amorphous InGaZnO4, In atom (bonded to 4 O and 1 H; to 5 O without the defect; 1.88 Å from the defect) at an O vacancy holding one H (charge +1; as H on metal; the missing O was bonded to 2 In and 1 Zn; nearest metals In at 2.1 Å, In at 2.1 Å, Zn at 2.3 Å, Ga at 2.9 Å and Zn at 3.1 Å) / HSE06 on r2SCAN geometries (remark: such values missed their lab check, which had only other elements; a learned potential made the glass; the structure isn't a minimum in HSE06) / QCC C_Q for In-115: 298 MHz